DFT results

With r2SCAN+rVV10, we obtain for the reaction Si-O-H* + AlMe3 → Si-O-AlMe2* + CH4 (next cycle's ligand exchange; following O-H* + SiCl4 → O-SiCl3* + HCl and then O-SiCl3* + H2O → O-SiCl2(OH)* + HCl and then O-SiCl2(OH)* + H2O → O-SiCl(OH)2* + HCl and then O-SiCl(OH)2* + H2O → O-Si(OH)3* + HCl; the grafted Si is bonded to one O of the surface) on α-cristobalite SiO2(101) with a single-silanol density of 4.9 nm⁻² (cell area 1.63 nm²) a highest occupied level of the slab relative to the vacuum level after the reaction and removal of any gaseous product of -6.64 eV, a lowest unoccupied eigenvalue of the final-state slab (E_vac = 0, any gas-phase product removed) of -1.75 eV and an outward dipole moment change Δμ per cell after the reaction step, relative to the surface before it, excluding any gas-phase product of -0.38 e Å. With LAK on r2SCAN geometries, we obtain for an O atom (bonded to 1 In and 2 Ga; 3.80 Å from the defect) at an O vacancy (charge +2; the missing O was bonded to 1 In, 1 Ga and 1 Zn; nearest metals Zn at 1.7 Å, Ga at 1.9 Å, In at 2.3 Å, Ga at 3.5 Å and Ga at 3.8 Å) in amorphous oxide with a metal composition of In:Ga:Zn = 2:3:1 (remark: such values missed their lab check; a learned potential made the glass; the sign means little, as η is near 1) an oxygen-17 quadrupolar coupling C_Q of -5.31 MHz. Calculations on Ge(100)-(2×1) with singly Cl-capped dimer atoms and 3.1 O/nm² adsorbed (1.28 nm² supercell) with r2SCAN+rVV10 (remark: a rebuilt layer, which a real surface needn't reach; this method missed its lab check on level shifts) yield a ΔE_vac vs. the unmodified surface (referenced to the potential deep in the slab) of 0.10 eV. Calculations on GaN (wurtzite), Li content 8.33% and Zr content 16.7% of cation sites (zero pressure, one Ga36Zr8Li4N48 SQS) with r2SCAN+rVV10 yield a crystallographic density of 5.700 g/cm^3, an effective polar optical phonon frequency in the plane normal to c of 522 1/cm and an ω_eff,∥ of the polar phonons (∥ c) of 459 1/cm. With PBEsol ΔSCF on r2SCAN+rVV10 geometries, we obtain for a surface Hf atom (bonded to 6 O, and to N of the adsorbate; 1.1 Å below the adsorbate-free surface's top heavy atom) beside reacted Sn(NMe2)4 (turned into C8H25N4Sn (with H from the slab, on Hf and O)) on hydroxylated monoclinic HfO2(001), with 7.6 bridging OH per nm² (coverage 0.95 per nm²) (remark: its lab check passed, but had no case like this; other products may be lower; less sure for a transition metal in a compound) a Hf 4f7/2 core-level shift with respect to the substrate line of 0.03 eV. With r2SCAN on HSE06 geometries, we obtain for Zr-site Pd in monoclinic zirconia (charge -3, spin 1/2, about C1 symmetry, nucleus: O with 2 Zr at 1.95 to 2.06 Å and 1 Pd at 2.09 Å, 2.09 Å from the atom with the most spin) an electric quadrupole interaction constant eQV_zz/h of O-17 of -1.80 MHz and an atomic spin population (Voronoi partitioning) of 0.044 electrons. With r2SCAN molecular dynamics, we obtain for the recoil ejection of O from the surface of initially bare cubic TaN(100), then modified (added O: 7.8 per nm²) (outermost surface O, 2-fold coordinated to Ta, one run after a 11.1 eV kick straight out along the normal, lateral cell area 0.77 nm², 0 K) a normal component of the O kinetic energy after 54.72 fs of 1.37 eV. Calculations on the reaction MoOCl4* → MoCl4* + O* on Si-terminated tetragonal MoSi2(112) precovered with 6.5 Cl per nm² (1.24 nm² cell) with RPBE//rev-vdW-DF2 (remark: the surface itself rearranges; the layer rearranges into a higher form than its reference, and a lower one may exist; an adsorbed state may be short-lived; may include a further rebuilding of the surface; the barrier may be far too high, as the top wasn't joined to the reactant; no saddle, as the path falls straight to the products; the reactant is unbound in this method, so this means little) yield an E_max(proposed path) − E(adsorbed reactant) of 1.94 eV. With r2SCAN with HSE06 band edges, we obtain for O-site B in cubic scandium oxide (under the most favourable growth conditions for the dopant, Δμ_B = -1.35 eV and Δμ_O = -6.43 eV relative to the elemental phases) (remark: not checked against measurements) a formation energy E_f of the defect with charge +1 for a Fermi level at the top of the valence band of 0.37 eV. Calculations on an O atom (neighbours Ga at 1.90 Å (which has 4 O), Zn at 2.06 Å (4 O), In at 2.10 Å (6 O), In at 2.45 Å (6 O); 3.74 Å from the defect) at interstitial H (charge -1; as H on metal; nearest metals Zn at 1.7 Å, In at 1.8 Å, In at 2.8 Å, In at 2.8 Å and Ga at 3.4 Å) in amorphous In-Ga-Zn oxide (In:Ga:Zn = 3:1:2) with LAK on r2SCAN geometries (remark: such values missed their lab check; a learned potential made the glass; usually not the lowest form at this charge) yield an oxygen-17 quadrupolar coupling C_Q of 3.18 MHz and an EFG asymmetry parameter η of 0.38. Calculations on aqueous-phase B–N bond cleavage of B(NH2)2–NHB(NH2)2 by molecular H3PO4 (cluster model of boron nitride) (3 additional explicit water molecules, 1 M etchant, associative mechanism) with r2SCAN-D4/SMD//B3LYP-D4 (remark: this method missed its lab check) yield a G(reactant complex) − G(separated reactants) at 25 °C of -11.2 kJ/mol, a Gibbs free energy of the first transition state (B-O bond formation and H transfer) relative to the separated reactants at 25 °C of 14.5 kJ/mol, a Gibbs free energy of the first intermediate (adduct) relative to the separated reactants at 25 °C of -63.2 kJ/mol, a Gibbs energy ΔG of transition state 2 (transfer of hydrogen) relative to the infinitely separated reactants at 25 °C of -51.5 kJ/mol, a free energy of intermediate 2 (an adduct) with respect to the isolated reactants at 25 °C of -48.3 kJ/mol and a G_rel of the 3rd TS (H transfer, T = 25 °C, zero at separated reactants) of -47.0 kJ/mol. Calculations on the first transition state in the aqueous cleavage of the Si-O bond of Si(CH3)(OH)2-OSi(OH)3 (a cluster model of a low-k organosilicate) by H2F3⁻ (3 further explicit waters, etchant at 1 mol/L, associative path; at this point: Si-F forms and 2 H transfers) with B3LYP-D4/C-PCM yield a Si-O bond distance (bond to the leaving group) of 1.645 Å, a magnitude of the imaginary frequency ν‡ of 171 1/cm, a Si-F distance (forming bond) of 2.254 Å and an angle between the forming bond and the leaving-group bond of 85 degrees. Calculations on the ligand transfer F* + HCOOH → HCOO* + HF, which hands HCOO to a top Al atom (originally bonded to 4 F and 2 O) on amorphous AlOF (1.39 nm² supercell) with HSE06-D3(BJ)//r2SCAN+rVV10 (remark: not checked against measurements; one site of one small amorphous model; the starting site has a lower form) yield an energy change of reaction at infinite separation of reactants and products, using the lowest-energy form of the surface found of -0.54 eV. Calculations on the ligand transfer F* + SiCl3(CH3) → Cl* + SiFCl2(CH3), which hands Cl to a top Al atom (originally bonded to 2 O and 2 F) on amorphous Al2O3 (7.2 F nm⁻²) (1.11 nm² supercell) with r2SCAN+rVV10 (remark: this method missed its lab check on barriers; a more strongly bound state lies off this path; one patch of a glass that a learned potential made; the barrier may be largely the molecule's release from another site; the surface is metastable, as it has a lower form) yield an overall energy barrier, desorption included (largest energy rise from any state to any later state) of 0.68 eV. With PBEsol ΔSCF on r2SCAN+rVV10 geometries, we obtain for an N atom (bonded to 2 C and Hf; N-C 1.45 Å, N-Hf 2.00 Å) of intact adsorbed HfCp(NMe2)3 on Si(100)-(2×1) with two F atoms per dimer, one at each end (surface concentration Γ = 0.85 nm⁻²) (remark: not checked against measurements; partly dissociated, with a bond stretched by over 18%; at best metastable, as a reacted form is lower) a nitrogen 1s core-electron binding-energy shift relative to N bonded to 2 C and Hf in gaseous HfCp(NMe2)3, averaged over 3 such atoms of 1.05 eV. With rev-vdW-DF2, we obtain for SiH2(NHtBu)2 adsorbed on W(110), with half a layer of O in threefold hollows (2×1) (coverage 0.59 per nm², reacted: split into SiC8H21N2 (on O) and H (on W), 1 Si-H bond opened) (remark: not checked against measurements; other products may be lower) an energy change on reactive adsorption of the gas-phase molecule (negative if exothermic) of -1.93 eV. With r2SCAN+rVV10, we obtain for a short-circuited Ni(111)/wurtzite ZnO(0001)/Ni(111) capacitor (8 cation planes thick, fcc Ni strained to fit the film, abrupt single-domain model, at the interface that the polarization points away from) (remark: not checked against measurements) a vertical distance between the outermost film cations and the electrode's surface plane of 2.59 Å, a buckling of the first electrode layer of 0.19 Å, a total Bader charge in the interface-side half of the electrode slab of 3.22 e/nm², a mean magnetic moment in the electrode's first plane of 0.83 μB, an average atoms-in-molecules (AIM) charge q(O) of the film's outermost oxygen of -1.22 e and a maximum height of the film's O atoms above its outermost cation plane of 0.71 Å. With DFT (r2SCAN), we obtain for chlorine grain-boundary diffusion along the CSL Σ5 (210)[001] symmetric tilt boundary in face-centred cubic rhodium (remark: this method missed its lab check) a Q along [001] (formation + migration) of 0.96 eV, a Q along [1-20] (formation + migration) of 1.70 eV, an activation energy in the easiest direction minus the bulk value of -1.77 eV and a segregation-corrected activation energy difference, Q_gb + E_seg − Q_bulk (easiest direction) of -3.32 eV. Calculations on the aqueous cleavage of the Si-H bond of Si(CH3)3-H (a cluster model of hydrogen-rich SiC or SiCO) by HF2⁻ (3 further explicit waters, etchant at 1 mol/L, direct path with no adduct) with ωB97M-V/SMD//B3LYP-D4 (remark: this method missed its lab check) yield a gas-phase electronic contribution to the activation free energy at 25 °C of 24.3 kJ/mol, an implicit solvation contribution to the free energy barrier at 25 °C of 29.5 kJ/mol, a zero-point energy contribution to the Gibbs free energy of activation at 25 °C of -1.2 kJ/mol, a thermal enthalpy part of the Gibbs energy barrier at 25 °C of 4.6 kJ/mol and a contribution of the entropy of activation to ΔG‡ at 25 °C (−TΔS‡) of 39.0 kJ/mol. With RPBE//rev-vdW-DF2, we obtain for IrH(PF3)4(ads) → Ir(PF3)4(ads) + H(ads) on Ir(111) at an O precoverage of 5.0 nm⁻² (supercell area of 1.61 nm²) (remark: this method puts whole depositions too far uphill; a pose with a barely broken bond is lower; an adsorbed state may be short-lived) a reaction energy for separately adsorbed reactants and products of 2.12 eV. With HSE06 on r2SCAN geometries, we obtain for an O atom (bonded to 3 Ga at 1.82 to 1.86 Å) in amorphous GaZnO_x (Ga/Zn = 1/1) (quenched, defect-free, sample ID 7) (remark: such values missed their lab check; a learned potential made the glass) an oxygen-17 quadrupolar coupling C_Q of 5.62 MHz. Calculations on an ordered monolayer of the phosphonic acid C6H7O3P (R-PO(OH)2 → RPO3H* + ½ H2, R = phenyl) on bare CoSi2(111), ending in a Si-Co-Si trilayer with rev-vdW-DF2 (remark: not checked against measurements; a small difference, which magnifies errors; at one density or more, a proton has passed between the heads, so the equation gives their average form; at one density or more, includes a rearrangement of the surface) yield an energy change per molecule added on taking the packing density from 3.28 to 4.10 per nm² (negative if energy is released) of -3.0 eV. Calculations on an O atom (bonded to 4 Zn at 1.94 to 2.01 Å) in amorphous In-Zn oxide (In:Zn = 2:1) (defect-free, quenched sample 3) with HSE06 on r2SCAN geometries (remark: such values missed their lab check; a learned potential made the glass) yield an oxygen-17 quadrupolar coupling C_Q of -2.17 MHz. Calculations on a single Ag adatom on monolayer 1T-PtS2 with HSE06//r2SCAN+rVV10 (remark: the same calculation in r2SCAN+rVV10 missed its lab check on barriers; the program warned about an electronic state; may depend on the cell and k-mesh) yield a hopping barrier along the easiest diffusion direction of 0.191 eV. Calculations on an O atom (neighbours Ga at 1.83 Å (which has 4 O), Ga at 1.84 Å (4 O), In at 2.33 Å (4 O); 3.62 Å from the defect) at an O vacancy (charge 0; the missing O was bonded to 1 In, 1 Ga and 1 Zn; nearest metals Zn at 1.5 Å, In at 1.6 Å, Ga at 2.6 Å, Ga at 3.3 Å and In at 3.7 Å) in melt-quenched amorphous InGaZnO4 (quench rate 3 K/ps) with r2SCAN with a full core hole (remark: such values missed their lab check; a learned potential made the glass) yield an O K-edge onset energy relative to that of the same atom in the defect-free cell of -0.31 eV and an O K-edge XAS centroid shift vs. the same atom in the defect-free structure of -0.01 eV. Calculations on CH3O adsorbed on Ru(0001) precovered with 1.9 chd per nm² (1.59 nm² cell, chd: 1,3-cyclohexadiene) with optB88-vdW//rev-vdW-DF2 (remark: the same calculation in rev-vdW-DF2 missed its lab check on clean surfaces; the clean surface's cell may differ in width) yield an E_ads − E_ads(clean surface), positive if weaker of 0.14 eV. With r2SCAN+rVV10, we obtain for a free-standing TiO2(110) thin film (rutile, P42/mnm, 6 cation layers) (2×1 cell, bare, 1 Ce_Ti per 38 Å² cell, dopants in the second cation layer) (remark: not checked against measurements) a ⟨ECoN⟩ of Ce of 5.9, an average length of the bonds formed by cerium of 2.170 Å, an average net Bader charge per Ce atom of 2.38 e and an average change in bond vectors far from the dopants of 0.01 Å. Calculations on the N_O substitution in amorphous HfO2 and amorphous SiO2 stacked between TiN(001) electrodes with 1.7 more O atoms per nm² (9.2 Å from the electrode's outer plane at interface 2 (with the amorphous SiO2) and 1.6 Å from the boundary between the oxides, in the amorphous SiO2, at a site bonded to 2 Si, 8.6×10¹³ per cm²) with DFT (r2SCAN) (remark: one site in one model) yield an equilibrium defect charge state at the electrode's Fermi level of -1 e, a defect-to-electrode electron transfer (Bader charge analysis) of -0.43, a Q_Bader(N) of -2.26 e and a d(N–Si), shortest bond of the N atom of 1.690 Å. Calculations on an isolated Fe adatom on TiN(111) with O adsorbed at full coverage on the would-be N sites of the next layer with rev-vdW-DF2 (remark: the same calculation in r2SCAN+rVV10 missed its lab check on barriers; an idealized termination) yield a hopping barrier along the easiest diffusion direction of 0.699 eV. With r2SCAN+rVV10, we obtain for the ligand transfer F* + AlCl2(CH3) → Cl* + AlFCl(CH3), which hands Cl to a top Sn atom (originally bonded to 6 F) on SnF4(001) surface (1.65 nm² supercell) a zero-point correction to the activation barrier from the adsorbed state of -0.01 eV, a zero-point energy correction to the transition-state energy, relative to the separated reactants of 0.05 eV, a ΔZPE_ads (before reaction) of 0.06 eV and a change in zero-point energy from the separated reactants to the separated products of 0.00 eV. Calculations on SiH2CH3 adsorbed on Pt(111) with optB88-vdW//rev-vdW-DF2 (remark: the same calculation in rev-vdW-DF2 missed its lab check) yield an E_f [CH4(g)/SiH4(g)/H2(g) reference] of -1.17 eV. Calculations on an O atom (bonded to 1 In and 3 Zn; 3.68 Å from the defect) at an O vacancy with one H 2.1 Å away (charge -1; as H on metal; the missing O was bonded to 2 Ga and 1 Zn; the metals nearest to the vacant site are Ga at 1.4 Å, Ga at 1.4 Å, Zn at 2.1 Å, In at 3.1 Å and Zn at 3.1 Å) in amorphous In-Ga-Zn oxide (In:Ga:Zn = 1:1:2) with DFT (r2SCAN) (remark: such values missed their lab check; a learned potential made the glass; metals trap two of the electrons, and in HSE06 such forms are almost never as stable as charge +1) yield an oxygen-17 quadrupolar coupling C_Q of -3.17 MHz and an EFG asymmetry parameter η of 0.02.